Simulation summary

According to DFT (r2SCAN), a nickel-on-carbon substitution (Ni(C)) in monoclinic Ag2CO3 (site fraction 1/6) has a lattice parameter a of 3.210 angstrom, a b lattice parameter of 9.854 angstrom, a cell parameter along the c axis of 4.885 angstrom, an average bond length at the dopant site (3 nearest neighbors) of 1.811 angstrom and a change in average atomic volume of 2.715 %.
At the DFT (r2SCAN) level, a copper-on-mercury substitution (Cu(Hg)) in ordered Mg0.25Hg0.25Zn0.5S (I-42m) (site fraction 1/4) shows a lattice parameter a of 5.488 angstrom, a cell parameter along the c axis of 11.30 angstrom, an average bond length at the dopant site (4 nearest neighbors) of 2.321 angstrom and a change in average atomic volume of -2.317 %.
At the r²SCAN+rVV10 level, VSb2Se4 (C2/m) shows a lattice parameter a of 13.00 angstrom, a b lattice parameter of 3.927 angstrom and a cell parameter along the c axis of 15.71 angstrom.
According to DFT (r2SCAN), Y2NiZn (P4/mmm) has a lattice parameter a of 3.454 angstrom, a cell parameter along the c axis of 6.975 angstrom, a crystallographic density Dx of 6.024 g/cm³, an avg. NN distance rNN of 2.973 angstrom and a shortest nearest-neighbor distance of 2.945 angstrom.
According to DFT (r2SCAN), Sr2Cu2Zn (Immm) has a lattice parameter a of 4.258 angstrom, a b lattice parameter of 6.090 angstrom, a cell parameter along the c axis of 9.543 angstrom, a crystallographic density Dx of 4.935 g/cm³, an avg. NN distance rNN of 2.776 angstrom and a shortest nearest-neighbor distance of 2.465 angstrom.
According to DFT-PBEsol, Cd6S2SeTe3 (Cm) has a lattice parameter a of 14.56 angstrom, a b lattice parameter of 4.401 angstrom and a cell parameter along the c axis of 12.35 angstrom.
At the DFT (r2SCAN) level, a gallium-on-tantalum substitution (Ga(Ta)) in TaB2 (P-3m1) (site fraction 1/18) shows a lattice parameter a of 3.079 angstrom, a cell parameter along the c axis of 3.339 angstrom, an average bond length at the dopant site (12 nearest neighbors) of 2.428 angstrom and a change in average atomic volume of 0.247 %.
At the DFT (r2SCAN) level, a zirconium-on-calcium substitution (Zr(Ca)) in CaYSe2 (P4/mmm) (site fraction 1/8) shows a lattice parameter a of 4.101 angstrom, a cell parameter along the c axis of 5.789 angstrom, an average bond length at the dopant site (6 nearest neighbors) of 2.852 angstrom and a change in average atomic volume of -1.228 %.
According to DFT (r2SCAN), a hafnium-on-calcium substitution (Hf(Ca)) in SrCaAg3 (Cmcm) (site fraction 1/6) has a lattice parameter a of 3.946 angstrom, a b lattice parameter of 28.06 angstrom, a cell parameter along the c axis of 4.675 angstrom, an average bond length at the dopant site (7 nearest neighbors) of 2.966 angstrom and a change in average atomic volume of -3.278 %.
At the DFT (r2SCAN) level, a hafnium-on-gallium substitution (Hf(Ga)) in 3R-AgGaO2 (x_Hf = 14.3%) shows a lattice parameter a of 3.018 angstrom, a cell parameter along the c axis of 19.02 angstrom, an average bond length at the dopant site (6 nearest neighbors) of 2.085 angstrom and a change in average atomic volume of 4.459 %.
At the DFT (r2SCAN) level, an indium-on-tin substitution (In(Sn)) (4-fold site) in Ru3Sn7 (Im-3m) (x_In = 3.57%) shows a lattice parameter a of 9.406 angstrom.
At the DFT (r2SCAN) level, a silicon-on-boron substitution (Si(B)) (site 2 of 2) in Al4B3As7 (Imm2) (site fraction 1/6) shows a lattice parameter a of 3.811 angstrom, a b lattice parameter of 26.20 angstrom, a cell parameter along the c axis of 5.407 angstrom, an average bond length at the dopant site (4 nearest neighbors) of 2.400 angstrom and a change in average atomic volume of 3.226 %.
At the DFT (r2SCAN) level, Na2Cu2CrTe4 (C2/m) shows a lattice parameter a of 15.32 angstrom, a b lattice parameter of 4.016 angstrom, a cell parameter along the c axis of 7.828 angstrom, a crystallographic density Dx of 5.517 g/cm³, an avg. NN distance rNN of 2.767 angstrom and a conventional-cell β of 113.2 deg.
At the DFT-PBEsol level, Ni substituting for Co (next to 2 Cu and 6 Sn) in Co2AuCu3Sn6 (P312) (1 in 6) shows a lattice parameter a of 7.046 angstrom, a cell parameter along the c axis of 5.107 angstrom, an average bond length at the dopant site (8 nearest neighbors) of 2.577 angstrom and a change in average atomic volume of 0.183 %.
At the DFT (r2SCAN) level, a magnesium-on-aluminum substitution (Mg(Al)) (site 1 of 3) in Al7NAs6 (R3) (site fraction 1/21) shows a lattice parameter a of 10.22 angstrom, a cell parameter along the c axis of 9.563 angstrom, an average distance from the dopant site to its nearest neighbor of 2.124 angstrom and a change in average atomic volume of 0.865 %.
According to DFT (r2SCAN), Cs2Pt2NiSe4 (Fmmm) has a lattice parameter a of 6.731 angstrom, a b lattice parameter of 10.76 angstrom and a cell parameter along the c axis of 14.53 angstrom.
At the DFT (r2SCAN) level, ordered CdS0.5Se0.5 (I2_12_12_1) shows a lattice parameter a of 6.006 angstrom, a b lattice parameter of 6.007 angstrom and a cell parameter along the c axis of 24.00 angstrom.
At the r²SCAN+D3(BJ) level, TaTe3 (P2_1/m) shows a lattice parameter a of 10.71 angstrom, a b lattice parameter of 3.710 angstrom, a cell parameter along the c axis of 11.53 angstrom, a crystallographic density Dx of 8.515 g/cm³, an avg. NN distance rNN of 2.851 angstrom and a conventional-cell β of 106.4 deg.
At the DFT (r2SCAN) level, SnGe5 (Pmm2) shows a lattice parameter a of 4.115 angstrom, a b lattice parameter of 12.38 angstrom and a cell parameter along the c axis of 5.839 angstrom.
At the DFT (r2SCAN) level, ordered Sn0.1Si0.9 (I-4) shows a lattice parameter a of 8.762 angstrom and a cell parameter along the c axis of 5.550 angstrom.
At the DFT (r2SCAN) level, a gold-on-rhodium substitution (Au(Rh)) in SrRhZnIn (R3m) (site fraction 1/8) shows a lattice parameter a of 4.423 angstrom, a cell parameter along the c axis of 17.35 angstrom, an average bond length at the dopant site (6 nearest neighbors) of 2.747 angstrom and a change in average atomic volume of 0.717 %.
According to DFT (r2SCAN), RuCu2Al3 (P4/mmm) has a lattice parameter a of 3.011 angstrom and a cell parameter along the c axis of 8.660 angstrom.
According to hybrid DFT (HSE06), ZnAlAsSe (R3m) has a lattice parameter a of 4.018 angstrom, a cell parameter along the c axis of 19.69 angstrom, a crystallographic density Dx of 4.457 g/cm³, an avg. NN distance rNN of 2.439 angstrom and a shortest nearest-neighbor distance of 2.438 angstrom.
At the DFT (r2SCAN) level, a two-dimensional crystal of Hf2SiAsTe2 shows a lattice parameter a of 3.714 angstrom and a thickness t measured between outermost atomic centres of 6.883 angstrom.